{"compound": "K2Li2CeS4", "space_group": "C2/m", "method": "DFT (r2SCAN)", "me* (DOS) [m_0]": 29, "effective density of states in the conduction band at 300 K [per cm³]": 3.9e+21, "energy separation to the next conduction band [eV]": 0.00, "hole effective mass [m_0]": 2.7, "hole density-of-states effective mass [m_0]": 3.5, "effective density of states at the valence band edge at 300 K [per cm³]": 1.7e+20}